Simulation summary

[ωB97X-D3(BJ)] post-reaction complex of the ligand exchange CoCl₂ + Zn(C₂H₅)₂ → Co(C₂H₅)Cl + Zn(C₂H₅)Cl in the gas phase, quartet: scissile Co–Cl bond distance = 2.33 Å, Mayer bond order for the cobalt–chlorine bond that undergoes cleavage in the reaction = 0.53, scissile Zn–C bond distance = 4.98 Å, Mayer bond order for the zinc–carbon bond that undergoes cleavage in the reaction = 0.00, cobalt–carbon distance for the bond that the reaction forms = 1.96 Å, Mayer bond order of the new Co–C bond made by the reaction = 1.05